PET-OMat-S (machine-learned potential) predicts that Ag2Cu2Zn (R-3m) has an elastic stiffness coefficient c44 of 22.51 GPa, a VRH Poisson's ratio of 0.384, an isotropic aggregate V_P of 3.926 km s⁻¹, a polycrystalline transverse sound velocity of 1.706 km s⁻¹ and a Debye temperature from elastic wave velocities of 233.2 K. PET-OMat-S (machine-learned potential) predicts that Co3NiCu2 (P4mm) has an elastic stiffness coefficient c44 of 108.7 GPa, a VRH Poisson's ratio of 0.307, an isotropic aggregate V_P of 5.480 km s⁻¹, a polycrystalline transverse sound velocity of 2.892 km s⁻¹ and a Debye temperature from elastic wave velocities of 430.7 K. PET-OMat-S (machine-learned potential) gives Cs2RbIrF6 (I4/m) an elastic stiffness coefficient c44 of 1.17 GPa and a VRH Poisson's ratio of 0.406. PET-OMat-S (machine-learned potential) gives BaCaAu2As2 (P-3m1) an elastic stiffness coefficient c44 of 23.51 GPa, a VRH Poisson's ratio of 0.284, an isotropic aggregate V_P of 3.493 km s⁻¹, a polycrystalline transverse sound velocity of 1.918 km s⁻¹ and a Debye temperature from elastic wave velocities of 216.3 K. SevenNet-l3i5 (machine-learned potential) predicts that MgSc2Pb2 (P4/mbm) has an elastic stiffness coefficient c44 of 26.58 GPa, a VRH Poisson's ratio of 0.335, an isotropic aggregate V_P of 3.430 km s⁻¹, a polycrystalline transverse sound velocity of 1.708 km s⁻¹ and a Debye temperature from elastic wave velocities of 194.5 K. DFT-LDA predicts that CdHg4Te5 (I-4) has an elastic stiffness coefficient c44 of 23.96 GPa, a VRH Poisson's ratio of 0.367, an isotropic aggregate V_P of 3.142 km s⁻¹, a polycrystalline transverse sound velocity of 1.441 km s⁻¹ and a Debye temperature from elastic wave velocities of 151.3 K. MACE-MPA-0 (machine-learned potential) predicts that Zr5Au3 (P4/mmm) has an elastic stiffness coefficient c44 of 67.97 GPa, a VRH Poisson's ratio of 0.369, an isotropic aggregate V_P of 4.044 km s⁻¹, a polycrystalline transverse sound velocity of 1.843 km s⁻¹ and a Debye temperature from elastic wave velocities of 224.7 K. PET-OMat-S+D3(BJ) (machine-learned potential) gives Cd6TeS5 (P31m) an elastic stiffness coefficient c44 of 12.62 GPa, a VRH Poisson's ratio of 0.374, an isotropic aggregate V_P of 3.850 km s⁻¹, a polycrystalline transverse sound velocity of 1.724 km s⁻¹ and a Debye temperature from elastic wave velocities of 194.0 K. PET-OMat-S+D3(BJ) (machine-learned potential) predicts that BaFeSeO6 (P312) (lattice parameters set to BaFeTeO6 values) has an elastic stiffness coefficient c44 of 30.55 GPa, a VRH Poisson's ratio of 0.289, an isotropic aggregate V_P of 5.029 km s⁻¹, a polycrystalline transverse sound velocity of 2.741 km s⁻¹ and a Debye temperature from elastic wave velocities of 367.4 K. MACE-MPA-0 (machine-learned potential) gives Co5PbGe (P4/mmm) an elastic stiffness coefficient c44 of 26.86 GPa, a VRH Poisson's ratio of 0.440, an isotropic aggregate V_P of 4.226 km s⁻¹, a polycrystalline transverse sound velocity of 1.381 km s⁻¹ and a Debye temperature from elastic wave velocities of 195.2 K. GGA-PBEsol predicts that Cs3PoF (Pm-3m) has an elastic stiffness coefficient c44 of 8.99 GPa, a VRH Poisson's ratio of 0.256, an isotropic aggregate V_P of 2.420 km s⁻¹, a polycrystalline transverse sound velocity of 1.387 km s⁻¹ and a Debye temperature from elastic wave velocities of 134.9 K. PET-OMat-S (machine-learned potential) gives CdZn3Se4 (P-4m2) an elastic stiffness coefficient c44 of 32.14 GPa, a VRH Poisson's ratio of 0.304, an isotropic aggregate V_P of 4.042 km s⁻¹, a polycrystalline transverse sound velocity of 2.144 km s⁻¹ and a Debye temperature from elastic wave velocities of 243.7 K. PET-MAD-S 1.6 (machine-learned potential) gives C3Ge12Si (R3m) an elastic stiffness coefficient c44 of 43.96 GPa, a VRH Poisson's ratio of 0.260, a Vickers hardness H_V from an empirical formula of 7.681 GPa, an isotropic aggregate V_P of 5.432 km s⁻¹, a polycrystalline transverse sound velocity of 3.092 km s⁻¹ and a Debye temperature from elastic wave velocities of 388.6 K. MACE-MPA-0 (machine-learned potential) predicts that Zr4MoN5 (R-3m) has an elastic stiffness coefficient c44 of 129.0 GPa, a VRH Poisson's ratio of 0.315, an isotropic aggregate V_P of 7.095 km s⁻¹, a polycrystalline transverse sound velocity of 3.687 km s⁻¹ and a Debye temperature from elastic wave velocities of 537.8 K. PET-OMat-S (machine-learned potential) predicts that Co2ScO6 (P-31m) has an elastic stiffness coefficient c44 of 88.16 GPa, a VRH Poisson's ratio of 0.306, an isotropic aggregate V_P of 7.396 km s⁻¹, a polycrystalline transverse sound velocity of 3.908 km s⁻¹ and a Debye temperature from elastic wave velocities of 601.2 K. MACE-MPA-0 (machine-learned potential) predicts that IrCo4Ag (P3m1) has an elastic stiffness coefficient c44 of 47.32 GPa, a VRH Poisson's ratio of 0.332, an isotropic aggregate V_P of 5.046 km s⁻¹, a polycrystalline transverse sound velocity of 2.531 km s⁻¹ and a Debye temperature from elastic wave velocities of 360.7 K. MACE-MPA-0 (machine-learned potential) predicts that LuSiO (R-3m) has an elastic stiffness coefficient c44 of 85.11 GPa, a VRH Poisson's ratio of 0.255, an isotropic aggregate V_P of 5.684 km s⁻¹, a polycrystalline transverse sound velocity of 3.260 km s⁻¹ and a Debye temperature from elastic wave velocities of 426.6 K. SevenNet-l3i5+D3(BJ) (machine-learned potential) predicts that In6GaSb7 (R3) has an elastic stiffness coefficient c44 of 11.05 GPa, a VRH Poisson's ratio of 0.364, a Vickers hardness H_V from an empirical formula of 1.863 GPa, an isotropic aggregate V_P of 3.207 km s⁻¹, a polycrystalline transverse sound velocity of 1.484 km s⁻¹ and a Debye temperature from elastic wave velocities of 153.5 K. r2SCAN meta-GGA gives Sn4STe3 (R3m) (on the lattice of Ge4STe3) an elastic stiffness coefficient c44 of 69.12 GPa, a VRH Poisson's ratio of 0.348, an isotropic aggregate V_P of 3.973 km s⁻¹, a polycrystalline transverse sound velocity of 1.918 km s⁻¹ and a Debye temperature from elastic wave velocities of 215.2 K. MACE-MPA-0 (machine-learned potential) gives Na2TaBiO6 (R3) an elastic stiffness coefficient c44 of 39.03 GPa, a VRH Poisson's ratio of 0.295, an isotropic aggregate V_P of 5.235 km s⁻¹, a polycrystalline transverse sound velocity of 2.821 km s⁻¹ and a Debye temperature from elastic wave velocities of 398.2 K. MACE-MPA-0 (machine-learned potential) gives CdCN2 (R-3m) an elastic stiffness coefficient c44 of 17.13 GPa, a VRH Poisson's ratio of 0.381, an isotropic aggregate V_P of 5.118 km s⁻¹, a polycrystalline transverse sound velocity of 2.246 km s⁻¹ and a Debye temperature from elastic wave velocities of 315.1 K. PET-OMat-S (machine-learned potential) gives Fe2Pt7 (P-62m) an elastic stiffness coefficient c44 of 42.82 GPa, a VRH Poisson's ratio of 0.369, an isotropic aggregate V_P of 4.042 km s⁻¹, a polycrystalline transverse sound velocity of 1.842 km s⁻¹ and a Debye temperature from elastic wave velocities of 250.2 K. SevenNet-l3i5 (machine-learned potential) predicts that Cr4ZrSe8 (P-3m1) has an elastic stiffness coefficient c44 of 30.12 GPa, a VRH Poisson's ratio of 0.268, an isotropic aggregate V_P of 4.001 km s⁻¹, a polycrystalline transverse sound velocity of 2.253 km s⁻¹ and a Debye temperature from elastic wave velocities of 269.4 K. MACE-MPA-0 (machine-learned potential) predicts that Cu2RhCo4Ni (P4/mmm) has an elastic stiffness coefficient c44 of 125.4 GPa, a VRH Poisson's ratio of 0.285, an isotropic aggregate V_P of 5.723 km s⁻¹, a polycrystalline transverse sound velocity of 3.137 km s⁻¹ and a Debye temperature from elastic wave velocities of 459.4 K. MACE-MPA-0 (machine-learned potential) predicts that Mg6Ni2Ag (P-3m1) has an elastic stiffness coefficient c44 of 14.27 GPa, a VRH Poisson's ratio of 0.356, an isotropic aggregate V_P of 4.663 km s⁻¹, a polycrystalline transverse sound velocity of 2.207 km s⁻¹ and a Debye temperature from elastic wave velocities of 283.9 K. MACE-MPA-0 (machine-learned potential) predicts that NbSn3S7Se (R3m) has an elastic stiffness coefficient c44 of 18.51 GPa, a VRH Poisson's ratio of 0.260, an isotropic aggregate V_P of 3.949 km s⁻¹, a polycrystalline transverse sound velocity of 2.248 km s⁻¹ and a Debye temperature from elastic wave velocities of 257.7 K. PET-OMat-S (machine-learned potential) gives V2Al (I4/mmm) an elastic stiffness coefficient c44 of 91.62 GPa, a VRH Poisson's ratio of 0.292, an isotropic aggregate V_P of 7.015 km s⁻¹, a polycrystalline transverse sound velocity of 3.801 km s⁻¹ and a Debye temperature from elastic wave velocities of 520.4 K. PET-OMat-S (machine-learned potential) gives CaPtPd2 (P4/mmm) an elastic stiffness coefficient c44 of 56.92 GPa, a VRH Poisson's ratio of 0.342, an isotropic aggregate V_P of 3.842 km s⁻¹, a polycrystalline transverse sound velocity of 1.883 km s⁻¹ and a Debye temperature from elastic wave velocities of 242.3 K. PET-OMat-S (machine-learned potential) gives FeIr2Ga3 (P4/mmm) an elastic stiffness coefficient c44 of 79.26 GPa, a VRH Poisson's ratio of 0.308, an isotropic aggregate V_P of 4.810 km s⁻¹, a polycrystalline transverse sound velocity of 2.533 km s⁻¹ and a Debye temperature from elastic wave velocities of 354.1 K. HSE03 gives TiZnCd2 (P4/mmm) (lattice parameters set to TiZnIn2 values) (remark: doubtful: differences from other cells or methods may come from unequal k-meshes, smearings or other settings) an elastic stiffness coefficient c44 of 55.02 GPa. PET-OMAD-S (machine-learned potential) gives CsNaInBi (R3m) an elastic stiffness coefficient c44 of 7.40 GPa, a VRH Poisson's ratio of 0.295, an isotropic aggregate V_P of 2.112 km s⁻¹, a polycrystalline transverse sound velocity of 1.139 km s⁻¹ and a Debye temperature from elastic wave velocities of 110.2 K. GFN1-xTB (tight binding) predicts that Al4P3Bi (I-42m) has an elastic stiffness coefficient c44 of 34.03 GPa, a VRH Poisson's ratio of 0.300, an isotropic aggregate V_P of 5.155 km s⁻¹, a polycrystalline transverse sound velocity of 2.753 km s⁻¹ and a Debye temperature from elastic wave velocities of 314.6 K.